Simulation summary

With vdW-DF2, we obtain for CoIr2Pt (P4mm, #99) (remark: doubtful) a magnetization M of 0.29 Bohr magnetons per atom.